{"compound": "Bi₂Se₃", "space_group": "#11", "method": "HSE06+D3", "formation energy [eV/atom]": -0.38, "experiment": "Bi2Se3 (R-3m): formation enthalpy = -139.95 kJ/mol"}
{"compound": "CsBeSF", "space_group": "#187", "method": "HSE06", "formation energy [eV/atom]": -2.02}
{"compound": "V₇O₁₂", "space_group": "#2", "method": "r2SCAN+U", "formation energy [eV/atom]": -2.48}
{"compound": "Cs₂LiBiBr₆", "space_group": "#225", "method": "HSEsol", "formation energy [eV/atom]": -1.48}
{"compound": "YbIBr", "space_group": "#156", "method": "r2SCAN+rVV10", "formation energy [eV/atom]": -1.96}
{"compound": "CsCo₂H₄", "space_group": "#216", "method": "r2SCAN", "formation energy [eV/atom]": 0.19}
{"compound": "Gd₂PtTl", "space_group": "#123", "method": "r2SCAN", "formation energy [eV/atom]": -0.85}
{"compound": "Cs2KLaF6", "space_group": "I4/m", "method": "r2SCAN", "formation energy [eV/atom]": -3.54}
{"compound": "Mn₅Sb₂O₁₂", "space_group": "#142", "method": "r2SCAN", "formation energy [eV/atom]": -1.75}
{"compound": "Cr₂Te₂I", "space_group": "#62", "method": "r2SCAN+rVV10", "formation energy [eV/atom]": -0.47}
{"compound": "CsCu2IBr2", "space_group": "Pm", "method": "r2SCAN+rVV10", "formation energy [eV/atom]": -0.88}
{"compound": "Rb₄PdC₁₆Cl₆", "space_group": "#8", "method": "r2SCAN+rVV10", "formation energy [eV/atom]": -0.74}
{"compound": "KLi4Br5", "space_group": "R-3m", "method": "r2SCAN+rVV10", "formation energy [eV/atom]": -1.75}
{"compound": "NaBeP", "space_group": "P63/mmc", "method": "r2SCANh", "formation energy [eV/atom]": -0.60}
{"compound": "Cs₂NaWCl₆", "space_group": "#225", "method": "r2SCAN+rVV10", "formation energy [eV/atom]": -1.83}
{"compound": "Dy₃O₄I", "space_group": "#63", "method": "PBE", "formation energy [eV/atom]": -3.24}
{"compound": "Pb(OH)₂", "space_group": "#31", "method": "r2SCAN+rVV10", "formation energy [eV/atom]": -1.10, "experiment": "Pb(OH)2 (phase not stated): formation enthalpy = -515.9 kJ/mol (298 K, precipitated)"}
{"compound": "KAuC2", "space_group": "P4/mmm", "method": "r2SCAN", "formation energy [eV/atom]": 0.12}
{"compound": "K₂CuNbS₄", "space_group": "#70", "method": "r2SCAN", "formation energy [eV/atom]": -1.25}
{"compound": "Cd(OH)2·3H2O", "space_group": "C2", "method": "r2SCAN+rVV10", "formation energy [eV/atom]": -1.07}
{"compound": "LiFeSe₂", "space_group": "#122", "method": "HSE06", "formation energy [eV/atom]": -0.85}
{"compound": "InBr", "space_group": "Cmcm", "method": "r2SCAN+rVV10", "formation energy [eV/atom]": -0.74, "experiment": "formation enthalpy = -41.9 kcal/mol (298 K)"}
{"compound": "BaCrS2", "space_group": "P4/nmm", "method": "r2SCAN", "formation energy [eV/atom]": -1.66}
{"compound": "VWNi₆", "space_group": "#123", "method": "r2SCAN", "formation energy [eV/atom]": -0.13}